Calculated properties

MgZn3Se2Te2 (space group P3m1)
functional: vdW-DF2
C33: 78.98 GPa
C44: 14.45 GPa
VRH Poisson's ratio: 0.299
longitudinal wave velocity of the polycrystalline aggregate: 3.719 km s⁻¹
transverse sound velocity vt of the polycrystalline aggregate: 1.992 km s⁻¹
Debye temperature from elastic constants: 213.7 K

rhombohedral Sr3Sc4O9 (space group R3)
functional: PBEsol
C33: 254.5 GPa
C44: 42.28 GPa
VRH Poisson's ratio: 0.300
longitudinal wave velocity of the polycrystalline aggregate: 6.872 km s⁻¹
transverse sound velocity vt of the polycrystalline aggregate: 3.675 km s⁻¹
Debye temperature from elastic constants: 513.5 K

tetragonal SrMgPtGe2 (space group I-4m2)
functional: HSE06
C33: 158.4 GPa
C44: 56.66 GPa
VRH Poisson's ratio: 0.244
longitudinal wave velocity of the polycrystalline aggregate: 4.417 km s⁻¹
transverse sound velocity vt of the polycrystalline aggregate: 2.568 km s⁻¹
Debye temperature from elastic constants: 310.2 K

tetragonal MgRu2Al3 (space group P4/mmm)
functional: PBEsol
C33: 130.8 GPa
C44: 105.7 GPa
VRH Poisson's ratio: 0.214
longitudinal wave velocity of the polycrystalline aggregate: 6.456 km s⁻¹
transverse sound velocity vt of the polycrystalline aggregate: 3.896 km s⁻¹
Debye temperature from elastic constants: 524.0 K

trigonal Hf3STe5 (space group P3m1)
functional: rVV10
C33: 40.77 GPa
C44: 12.08 GPa
VRH Poisson's ratio: 0.238

Ti3Mo2 (space group R-3m)
functional: PBEsol
C33: 267.6 GPa
C44: 59.20 GPa
VRH Poisson's ratio: 0.345
longitudinal wave velocity of the polycrystalline aggregate: 5.804 km s⁻¹
transverse sound velocity vt of the polycrystalline aggregate: 2.822 km s⁻¹
Debye temperature from elastic constants: 376.9 K
experiment: Ti0.6Mo0.4 (alloy, bcc (β), Im-3m): Debye temperature = 365 K (calorimetric, low-temperature specific heat)

chalcopyrite CdSiSb2
functional: PBEsol
C33: 68.28 GPa
C44: 32.63 GPa
VRH Poisson's ratio: 0.295
longitudinal wave velocity of the polycrystalline aggregate: 3.949 km s⁻¹
transverse sound velocity vt of the polycrystalline aggregate: 2.128 km s⁻¹
Debye temperature from elastic constants: 228.3 K

HfCuAl (space group P4/nmm)
functional: PBEsol
C33: 197.1 GPa
C44: 32.46 GPa
Drude plasma energy ħω_p averaged over directions: 4.412 eV
bare in-plane plasma frequency ωp,ab: 4.849 eV
Drude plasma energy ħω_p along the c axis: 3.374 eV
orientationally averaged ρλ figure of merit: 12.34 10⁻¹⁶ Ω m²

tetragonal RhCu4Al5 (space group P4/m)
functional: PBEsol
C33: 193.9 GPa
C44: 107.5 GPa
VRH Poisson's ratio: 0.308
longitudinal wave velocity of the polycrystalline aggregate: 6.086 km s⁻¹
transverse sound velocity vt of the polycrystalline aggregate: 3.203 km s⁻¹
Debye temperature from elastic constants: 454.4 K

PdAgNiSn2 (space group P3m1)
functional: PBEsol
C33: 191.3 GPa
C44: 35.99 GPa
VRH Poisson's ratio: 0.365
longitudinal wave velocity of the polycrystalline aggregate: 4.200 km s⁻¹
transverse sound velocity vt of the polycrystalline aggregate: 1.935 km s⁻¹
Debye temperature from elastic constants: 247.8 K

tetragonal CaRh2P2 (space group I4/mmm)
functional: PBEsol
C33: 260.3 GPa
C44: 79.91 GPa
VRH Poisson's ratio: 0.275
longitudinal wave velocity of the polycrystalline aggregate: 6.212 km s⁻¹
transverse sound velocity vt of the polycrystalline aggregate: 3.461 km s⁻¹
Debye temperature from elastic constants: 462.2 K

HgPbCl6 (space group R-3)
functional: optB88-vdW
C33: 44.41 GPa
C44: 9.91 GPa
VRH Poisson's ratio: 0.352
longitudinal wave velocity of the polycrystalline aggregate: 2.929 km s⁻¹
transverse sound velocity vt of the polycrystalline aggregate: 1.399 km s⁻¹
Debye temperature from elastic constants: 156.7 K

tetragonal YScSb (space group P4/nmm)
functional: HSEsol
C33: 173.8 GPa
C44: 45.61 GPa
VRH Poisson's ratio: 0.238
longitudinal wave velocity of the polycrystalline aggregate: 5.082 km s⁻¹
transverse sound velocity vt of the polycrystalline aggregate: 2.982 km s⁻¹
Debye temperature from elastic constants: 337.6 K

tetragonal LaAu2Ag2 (space group I4/mmm)
functional: PBEsol
C33: 153.8 GPa
C44: 31.78 GPa
Drude plasma energy ħω_p averaged over directions: 4.769 eV
bare in-plane plasma frequency ωp,ab: 4.309 eV
Drude plasma energy ħω_p along the c axis: 5.576 eV
orientationally averaged ρλ figure of merit: 15.52 10⁻¹⁶ Ω m²

LaPd4Ag2 (space group I4/mmm)
functional: PBEsol
C33: 198.3 GPa
C44: 34.57 GPa
VRH Poisson's ratio: 0.373
longitudinal wave velocity of the polycrystalline aggregate: 4.184 km s⁻¹
transverse sound velocity vt of the polycrystalline aggregate: 1.885 km s⁻¹
Debye temperature from elastic constants: 243.1 K

hexagonal W3Te4 (space group P63/m)
functional: PBEsol
C33: 154.8 GPa
C44: 59.13 GPa
VRH Poisson's ratio: 0.227
longitudinal wave velocity of the polycrystalline aggregate: 3.520 km s⁻¹
transverse sound velocity vt of the polycrystalline aggregate: 2.093 km s⁻¹
Debye temperature from elastic constants: 241.6 K